At the DFT (PBE) level, Al2 La1 Pd5 (I4/mmm) shows a bulk modulus of 120 GPa.

According to DFT (r2SCAN), Cu4 Li3 Ni1 O8 (C2/m) has a formation energy of -1.18 eV/atom.

According to DFT (r2SCAN), Cu2 F7 Li2 (Cc) has an energy above competing phases of 57 meV/atom.

At the hybrid DFT (HSE06) level, Bi1 I1 O2 Pb1 (Pnma) shows a theoretical band gap of 2.84 eV. As measured, Bi1 I1 O2 Pb1 (I4/mmm) has an optical gap of 1.92 eV (powder, diffuse reflectance).

According to r2SCAN+U, F6 Na1 Ni1 (R-3) has a density of 3.32 g/cm³, an energy above competing phases of 88 meV/atom and a states at Fermi level of 0.73 per eV per atom.

At the r2SCAN+U+rVV10 level, Br3 K1 V1 (P6_3/mmc) shows a theoretical least direct gap of 3.13 eV.

At the r2SCAN+U level, Na2NiFe2O5 (C2/m) shows a volume of 10.2 Å³/atom.

According to DFT (r2SCAN), Nd1 Pa1 Ru3 Si3 (P4/nmm) (treated as non-magnetic) has a volume of 17.9 Å³/atom.